First-principles data

We ran r²SCAN on Ag on the Ti site in rutile TiO2 (P42/mnm) (net spin 1 μB at charge 0 and 0 μB at charge -1, in a metastable form at charge 0) (remark: the spin is unsure; the carrier changes its orbital on the way; depends on the cell's size; from an extrapolated curve; such barriers missed their lab check, and real ones can be far lower) and found that its classical capture barrier from the configuration-coordinate curves (electron capture at charge 0) is 0.54 eV.

When a freestanding HfO2 membrane with (011) faces and 8 cation layers, derived from the polar oIII polymorph (Pca2_1) (polar axis c, with 1 × (OH⁻ added on the positive face and H⁺ added on the negative face) per 37 Å² cell) is calculated with LDA on r²SCAN+rVV10 geometries (remark: not checked against measurements; sensitive to the arrangement of H), the vacuum level at the polarization's positive face minus that at its negative face is 1.11 eV.

When the isolated neutral Ar–Ga diatomic system (lowest electronic state found) is calculated with scalar-relativistic r²SCAN, the highest occupied orbital energy (1.8 Å apart) is -2.65 eV, the highest occupied orbital energy (2 Å apart) is -2.73 eV, the highest occupied orbital energy (2.2 Å apart) is -2.81 eV, the highest occupied orbital energy (2.4 Å apart) is -2.90 eV, the highest occupied orbital energy (2.6 Å apart) is -2.97 eV and the highest occupied orbital energy (2.8 Å apart) is -3.03 eV.

When the reaction ZnClI(g) → ZnCl(g) + I(g) is calculated with B2GP-PLYP-D3(BJ)//ωB97X-D3(BJ) (remark: not checked against measurements), the bond dissociation energy at 0 K is 3.22 eV.

We ran r²SCAN on the Σ43 (335)[1-10] symmetric tilt grain boundary in bcc W (remark: not checked against measurements) and found that its work of separation to the crystal's plain, relaxed faces is 5.57 J/m² and its work of cleaving the perfect crystal on the boundary's planes is 7.71 J/m².

When the aqueous conversion of [SiF3(OH)(H2O)] (trigonal bipyramidal, singlet) to [SiF3(OH)(H2O)2] (octahedral, singlet) (balanced by liquid water) is calculated with r²SCAN-D4/SMD//B3LYP-D4 with no outer waters (remark: not checked against measurements), the standard Gibbs energy change at 25 °C is 20.7 kJ/mol.

We ran r²SCAN + dilute-defect thermodynamics on Pd on the Si site in hexagonal Pd2Si (P-62m) (the 2c Si site) (remark: not checked against measurements; the crystal distorts easily, so it may depend on the cell; a host atom left its site as it relaxed; may depend on the cell's size) and found that its effective formation energy at low temperature (stoichiometric crystal) is 1.34 eV.

We ran transition-state theory on HSE06-D3(BJ)//r²SCAN+rVV10 with a ωB97M-V cluster correction on the etch step (*O)3SiF + COF2(g) → (*O)2SiF2 + *OCOF (COF2 breaking the Si-O back bond) on α-cristobalite SiO2(101) with a surface F concentration of 4.9 × 10¹⁴ atoms/cm² (1.63 nm² cell) (remark: r2SCAN+rVV10 missed its lab check on barriers) and found that its log10 of the rate of crossing the barrier in s⁻¹ (from the gas at 1 Torr, per free site, 25 °C) is -31.1, its log10 of the rate of crossing the barrier in s⁻¹ (from the gas at 1 Torr, per free site, 250 °C) is -17.4, its log10 of the rate of crossing the barrier in s⁻¹ (from the gas at 1 Torr, per free site, 600 °C) is -9.9, its log10 of the rate constant of crossing the barrier in s⁻¹ (from the adsorbed state, 25 °C) is -24.2, its log10 of the rate constant of crossing the barrier in s⁻¹ (from the adsorbed state, 250 °C) is -9.3 and its log10 of the rate constant of crossing the barrier in s⁻¹ (from the adsorbed state, 600 °C) is -1.3.

We ran ωB97M-V/C-PCM//B3LYP-D4 on acid hydrolysis of the Si–O bond in Si(OH)3-OHf(OH)3 (hafnium silicate cluster model) with H3O⁺ in aqueous solution (3 further explicit waters, etchant at 1 mol/L, associative path) (remark: this method missed its lab check; includes the metal's uptake of water; the metal may hold too few waters; forms with a further bridge, which can be much lower, were left out) and found that its Gibbs energy of the reactant complex relative to the separated reactants (25 °C) is -82.1 kJ/mol, its Gibbs energy of the first transition state relative to the separated reactants (Si-O forms, 25 °C) is -6.7 kJ/mol, its Gibbs energy of the first intermediate relative to the separated reactants (adduct, 25 °C) is -17.0 kJ/mol, its Gibbs energy of the second transition state relative to the separated reactants (H transfer, 25 °C) is -13.8 kJ/mol, its Gibbs energy of the second intermediate relative to the separated reactants (adduct, 25 °C) is -28.6 kJ/mol and its Gibbs energy of the third transition state relative to the separated reactants (Si-O breaks, 25 °C) is -14.0 kJ/mol.

We ran r²SCAN-D4//ωB97X-D3(BJ) on the gas-phase dissociative electron attachment e⁻ + SiMe2(vinyl) → SiMe(vinyl)⁻ + CH3 (remark: not checked against measurements) and found that its thermochemical threshold energy at 0 K is 1.76 eV.

When the gas-phase dissociative electron attachment e⁻ + TMCTS → C4H15O4Si4 (SMILES C[Si]1O[SiH](C)O[SiH](C)O[SiH](C)O1) + H⁻ (parent molecule: 2,4,6,8-tetramethylcyclotetrasiloxane) is calculated with PBE0-D3(BJ)//ωB97X-D3(BJ) (remark: not checked against measurements), the thermochemical threshold energy at 0 K is 3.25 eV.

When the reaction SiF* + H* → HF* + Si* on Si-terminated hexagonal MoSi2(10-11) is calculated with r²SCAN+rVV10//rev-vdW-DF2 (remark: the same calculation in rev-vdW-DF2 missed its lab check), the activation barrier from the separately adsorbed reactants is 2.23 eV.

We ran HSE06 on r²SCAN geometries on an O atom (of a hydroxyl; neighbours Ga at 1.85 Å (which has 4 O), Ga at 1.97 Å (5 O); H at 1.019 Å; 1.02 Å from the defect) at interstitial H (charge -1; as a hydroxyl; nearest metals Ga at 2.5 Å, Ga at 2.5 Å, Ga at 2.7 Å, Ga at 3.0 Å and Ga at 3.1 Å) in a-InGaO (In:Ga = 1:5) (remark: such values missed their lab check; a learned potential made the glass; metals trap two of the electrons, and in HSE06 such forms are almost never as stable as charge +1; includes a lasting rearrangement of the glass) and found that its quadrupole coupling C_Q of ¹⁷O is 6.73 MHz and its field-gradient asymmetry η is 0.41.

We ran PBEsol ΔSCF on r²SCAN+rVV10 geometries on an F atom (bonded to Si) of intact adsorbed SiF4 on adsorbate-free Mo (110) facet (coverage 0.89 per nm²) (remark: its lab check passed, but had no case like this; at best metastable, as a reacted form is lower) and found that its core-level F 1s binding energy (from the Fermi level, calibrated to one measured line) is 685.86 eV.

When gaseous Co(EtCp)2 (name: bis(ethylcyclopentadienyl)cobalt) is calculated with binary-encounter-Bethe (BEB) theory on Hartree-Fock orbitals with an ωB97M-V threshold (remark: not checked against measurements; its ionization threshold is unsure; Hartree-Fock's electronic state may differ from DFT's), the total electron-impact ionization cross section at 8 eV is 0.430 Å², the total electron-impact ionization cross section at 10 eV is 1.39 Å², the total electron-impact ionization cross section at 12 eV is 2.79 Å², the total electron-impact ionization cross section at 15 eV is 5.38 Å², the total electron-impact ionization cross section at 20 eV is 11.7 Å² and the total electron-impact ionization cross section at 30 eV is 21.7 Å².

We ran r²SCAN ΔSCF on HSE06 geometries on an N atom (bonded to 4 Ga at 1.89 to 2.05 Å; 4.7 Å from the defect's centre; 1.2 Å into the GaN from the interface at the N face (000-1) of GaN) at an N vacancy (charge +3; 5.9 Å into the GaN from the interface at the N face (000-1) of GaN) in a stack of SiO2/GaN system (polar GaN orientations) (remark: atoms' shifts narrowly missed their lab check; one small model of the interface; not converged with the cell's size) and found that its core-level N 1s binding-energy shift (relative to the same atom without the defect) is 0.52 eV.

We ran rev-vdW-DF2 on VBr3 (R-3) (remark: open d shells are described poorly without a U; only collinear orders in a small cell were searched) and found that its net magnetic moment per formula unit is 2 μB and its largest atomic moment is 1.95 μB.

When a C atom (in C8H10O2Ru; bonded to O and Ru; one of 2 alike) of the adsorbed product of the step Ru(dmbd)(CO)3 → Ru(dmbd)(CO)2* + CO (dmbd = 2,3-dimethylbutadiene) on hydroxylated α-Al2O3(0001) surface with 15.3 bridging OH groups per nm² (coverage 0.73 per nm²) is calculated with HSE06 ΔSCF on r²SCAN+rVV10 geometries (remark: its lab check passed, but had no case like this; the product may have lower forms), the core-level C 1s binding energy (from the vacuum level of the adsorbate-free surface, calibrated to one measured line) is 291.93 eV.

When a freestanding [001]-oriented nanowire, 0.63 nm in diameter, of tetragonal AlTi (P4/mmm) (indices of the four-atom cell, 8 atoms per repeat, as Al4Ti4, 300 K, current along the wire) is calculated with RPBE on rescaled r²SCAN geometries (remark: not checked against measurements), the ballistic conductance (Fermi level shifted by -0.2 eV) is 3.17 G₀, the ballistic conductance (Fermi level shifted by -0.1 eV) is 2.14 G₀, the ballistic conductance (Fermi level shifted by +0.1 eV) is 3.38 G₀ and the ballistic conductance (Fermi level shifted by +0.2 eV) is 4.31 G₀.

We ran PBEsol on rescaled r²SCAN geometries on interstitial O in cubic AlMo3 (Pm-3n) (most stable site, O taken from H2O with release of H2) (remark: not checked against measurements) and found that its solution energy (without zero-point energy) is 2.58 eV and its solution energy (with zero-point energy from r2SCAN) is 2.39 eV.

When the bcc-Mo(110)/B1-TiN(001)/bcc-Mo(110) trilayer with 4 atomic layers of TiN (listed from the bottom up, matched at 7:5:7 surface cells, strained by up to 2.6%, each crystal's close-packed rows turned from the last one's by 9° then 9°) is calculated with r²SCAN (remark: this method missed its lab check; an idealized interface), the work of adhesion (between the TiN and the upper Mo) is 2.72 J/m².

We ran ωB97M-V//ωB97X-D3(BJ) on the gas-phase dissociative ionization e⁻ + Ge(OEt)4 → Ge(OEt)3⁺ + OEt + 2 e⁻ (remark: not checked against measurements; a structure keeps a stray imaginary mode) and found that its thermochemical threshold energy at 0 K is 10.62 eV.

When the ligand transfer F* + Hacac → acac* + HF, which hands acac to a top In atom (originally bonded to 6 F) on InF3(01-12) (1.17 nm² cell) is calculated with ωB97M-V//r²SCAN+rVV10 (remark: not checked against measurements; the product has a lower form), the reaction energy (from the separated reactants to the separated products) is 0.24 eV and the desorption energy of the gaseous product is 1.01 eV.

When an Au substitutional in Si (charge +1, spin 1, about Cs symmetry, nucleus: Si with 4 Si at 2.34 to 2.36 Å, 3.88 Å from the atom with the most spin, mean of 2 alike) is calculated with HSE06 (remark: the ground state is unsure; the isotropic part lacks core polarization), the isotropic ²⁹Si hyperfine coupling a is -4.70 MHz and the axial ²⁹Si hyperfine coupling b (A∥ = a + 2b) is -2.09 MHz.